Calculated properties

| Crystal | Space group | System | Method | Remark | Result |
|---|---|---|---|---|---|
| C10H6B2F4N4 | C2/m, No. 12 | - | r2SCAN+rVV10 | - | electron effective mass m* 3.45 m₀ |
| C2H5N7O4 | P21/c | - | r2SCAN+rVV10 | - | calculated min. direct gap 2.494 eV |
| RuNb3CrN5 | Imm2 | - | HSE06 hybrid DFT | - | calculated bandgap energy 0.00 eV |
| AsPTe2S4 | P1, No. 1 | - | HSE06 hybrid DFT | - | calculated min. direct gap 1.484 eV |
| intermetallic Nb3Ir | Pm-3n, No. 223 | under uniaxial strain of +1% in the [111] direction, other dimensions fixed | DFT (PBEsol) | - | mean density of states in a window of roughly ±0.2 eV centred on E_F 0.678 states/eV per atom; ΔE vs. the undeformed cell 1.688 meV atom⁻¹; uniaxial tensile stress (negative in compression) 3.421 GPa |
| KAlSiO4 | I-4, No. 82 | (001) plane strained biaxially by -1.5%, remaining dimensions unchanged | r2SCAN0 | - | calculated min. direct gap 7.617 eV; median optical transition energy 16.32 eV |
| intermetallic CdScBi | P4/nmm, No. 129 | - | SCAN | doubtful: it includes the strain energy of another functional's geometry | E_f -0.45 eV/atom |
| Ba3SrGe2O6 | P-3m1, No. 164 | (10-10) biaxial strain, ε = +2% | r2SCAN meta-GGA | - | hole conductivity effective mass (directional harmonic mean) 1.005 m₀; ΔE vs. the undeformed cell 4.807 meV atom⁻¹; mean biaxial stress (tension positive) 2.111 GPa |
| Hf3Zr2N4 (hafnium zirconium nitride) | C2/m, No. 12 | (001) biaxial strain, ε = -2.4% | r2SCAN meta-GGA | - | mean density of states in a window of roughly ±0.2 eV centred on E_F 0.308 states/eV per atom; ΔE vs. the undeformed cell 23.45 meV atom⁻¹; mean biaxial stress (tension positive) -12.35 GPa |
| RuPtPdCu | F-43m | on the lattice of FePtPdCu | SCAN+rVV10 | - | mean density of states in a window of roughly ±0.2 eV centred on E_F 0.754 states/eV per atom; average Fermi velocity 2.745 10⁵ m/s; spin polarisation in the vicinity of the Fermi level -17.49 %; highest spin magnetic moment among all atomic sites 1.916 μ_B |
| Ge3AsO4F3 | R3, No. 146 | - | HSE06 hybrid DFT | - | calculated min. direct gap 5.302 eV |
| Hf6TiMnPd4 | I4mm | - | r2SCAN meta-GGA | not the ground state; doubtful | magnetic moment per atom 0.19 μ_B/atom |
| MnZn3Te2Se2 | Cmm2, No. 35 | in the unit cell of MnNi3Te2Se2 | DFT (PBEsol) | - | shear modulus (VRH average) 34.44 GPa; VRH-averaged elastic modulus E 90.84 GPa; highest spin magnetic moment among all atomic sites 3.853 μ_B; Poisson's ratio (Voigt–Reuss–Hill average) 0.319; polycrystalline longitudinal sound velocity 4.324 km s⁻¹; aggregate shear-wave velocity V_S 2.230 km s⁻¹ |
| intermetallic Pd2Cu3In2 | C2/m, No. 12 | in the unit cell of Pd2Au3In2 | DFT (PBEsol) | - | Debye temperature from elastic constants 162.9 K |
| FeCSi | C2/m, No. 12 | FM spin arrangement | r2SCAN meta-GGA | - | magnetic moment per atom 0.25 μ_B/atom |
| Al2Se3S2 | Cm | -1% uniaxial strain along [010] | optB88-vdW | - | hole conductivity effective mass (directional harmonic mean) 2.103 m₀ |